Simulation summary

Formula & Space group & System & Theory & Density of states within about 0.4 eV of the Fermi energy [states/eV per atom] \\
\hline
tetragonal TiPtAl5 & P4/mmm & neutral V(Al) (12-fold site), 28-atom cell & HSE06 & 0.315 \\